[DFT (r2SCAN)] Y-Rh compound YRh5 (P6/mmm): magnetic moment = 0.00 μB/atom
[hybrid DFT (HSE06)] Ag2GeHgSTe3 (Cm): formation energy from the elements = -0.21 eV per atom
[r2SCAN+rVV10] rubidium tungsten selenide Rb2WSe4 (Pnma): mean atomic volume = 33.0 Å³/atom
[DFT (r2SCAN)] CuIn3P2S2 (P-4m2): mean atomic volume = 23.5 Å³/atom
[the Boltzmann equation for a metal (on r2SCAN's electron-phonon coupling, with PBEsol's spin-orbit correction)] Th-Au-Al compound ThAuAl2 (Cmcm): r2SCAN electron mean free path at 300 K, including any spin-orbit correction = 7.3 nm, phonon contribution to the electrical resistivity at 300 K = 28.19 μΩ cm, electrical resistivity of a square nanowire 8 nm wide at 300 K (r2SCAN, with any SOC correction) = 40.4 μΩ cm, τ_Drude (300 K, r2SCAN, SOC-corrected where applicable) = 11.8 fs, maximum-to-minimum directional resistivity ratio from r2SCAN with any spin-orbit coupling correction = 2.15, ρph(300 K) along the best-conducting direction (r2SCAN, SOC-corrected where applicable) = 22.64 μΩ cm
[r2SCAN+rVV10] Mg3SeTe2 (Cc): bulk modulus K = 42 GPa
[DFT (r2SCAN)] PSb4Te7 (P-3m1): width of the photon-energy range with indefinite permittivity = 0.00 eV, C* = 2, color coordinate L* = 92, colour coordinate a* = -1, b* = -1, lowest plasma energy Ep over electric-field directions = 1.69 eV
[r2SCAN+rVV10] zinc platinum oxide Zn2PtO4 (Imma), (101) surface: surface energy per unit area = 1.41 J/m²
[G0W0 from r2SCAN (with r2SCAN's spin-orbit coupling added)] HfO8S2 (Pnma): computed G0W0+SOC direct band gap = 7.51 eV, computed difference between the direct and fundamental band gaps (G0W0+SOC) = 0.00 eV
[DFT (r2SCAN)] Hf-Ti-Pd compound HfTiPd6 (P63/mmc): shear modulus = 90 GPa, E-modulus = 234 GPa
[Ziman's formula (on r2SCAN's electron-phonon coupling, with PBEsol's spin-orbit correction)] MnP-type PtGe (Pnma), spin-orbit: if heavy: temperature coefficient of the phonon-limited resistivity at 300 K (r2SCAN, with any spin-orbit correction) = 0.346 % per K
[Boltzmann equation in the hybrid HSE06, with F's mass set to 76] NiPdF6 (R-3), temperature: 300, grain: 20, mass of: F, mass: 76.0 (remark: without scattering by spins): HSE06 phonon thermal conductivity in the b direction at 300 K from Boltzmann transport theory with one element's mass artificially altered = 4.23 W/(m K), c-axis lattice thermal conductivity κl at T = 300 K from Boltzmann transport with the HSE06 hybrid functional and a modified mass for one element = 6.00 W/(m K), orientationally averaged lattice thermal conductivity κ_lat with boundary scattering in 20 nm grains and a modified mass for one element (HSE06-BTE, T = 300 K) = 2.10 W/(m K)
[DFT (r2SCAN)] zirconium niobium carbide ZrNb2C3 (P-3m1): formation energy from the elements = -0.78 eV per atom
[DFT (r2SCAN)] CdBeSi2N4 (I-4): bulk modulus K = 203 GPa
[optB86b-vdW] Sb3Se4 (R-3m): density ρ = 5.97 g/cm³, energy above the convex hull of competing phases = 58 meV atom⁻¹, total density of states (TDOS) at EF = 0.44 per eV per atom
[DFT (r2SCAN)] TbSnTe (P4/nmm): mean atomic volume = 28.3 Å³/atom
[DFT (r2SCAN)] Y-Ni-Zn compound Y12Ni6Zn (Im-3), (111) surface: work function φ = 3.33 eV
[a model fitted to full electron-phonon transport (PBEsol, on bands fitted to HSE06's, with spin-orbit coupling)] AgGaAl2As2Te2 (P-4m2), carriers: electrons: peak directionally averaged thermoelectric power factor for electrons, predicted by a model fit to full matrix elements = 14 μW/(cm K²)
[hybrid DFT (HSE06)] yttrium copper sulfide Y5CuS4 (I4/m): magnetic moment = 0.00 μB/atom
[r2SCAN+rVV10] BaCl2F2Pb (P4/nmm): magnetic moment = 0.00 μB/atom
[Boltzmann equation in r2SCAN] lutetium tungsten oxide Lu2WO6 (P2/c): fractional contribution of intermode tunnelling to κph at T = 300 K from the phonon Boltzmann equation in r2SCAN = 9.65 %, lattice thermal conductivity anisotropy ratio κ_max/κ_min at 300 K (BTE, r2SCAN) = 1.30, smallest principal value of the lattice thermal conductivity tensor at 300 K from the Boltzmann transport equation with r²SCAN = 4.38 W/(m K), average phonon linewidth-to-frequency ratio at 300 K from the Boltzmann transport equation with r2SCAN = 1.95 %, isotropic average of the lattice thermal conductivity tensor at 300 K (Boltzmann transport, r2SCAN meta-GGA) = 5.10 W/(m K)
[r2SCAN+U+rVV10] magnesium vanadium tungsten oxide Mg2VWO6 (P1): maximum on-site magnetic moment = 1.53 Bohr magnetons, magnetic polarization J = 0.34 T, magnetic energy difference ΔE = E_other − EFM (lowest-energy other order) = 4 meV per magnetic atom
[r2SCAN+DMFT at 600 K with a fixed double counting] Mn-Fe-Ga compound Mn5Fe5Ga2 (C2/m): relative change in ρ at one-tenth of the assumed scattering rate = 3 %, thermoelectric power factor S²σ of the paramagnetic phase at 600 K from DMFT = 0.0 μW/(cm K²), κe(600 K) from paramagnetic DMFT = 11.3 W/(m K)
[r2SCAN+DMFT at 600 K with a fixed double counting, paramagnetic, from the conductivity under 0.5 eV] MnCo3Si4 (R3): effective plasma frequency ωp from the DMFT optical spectral weight below 0.5 eV = 2.72 eV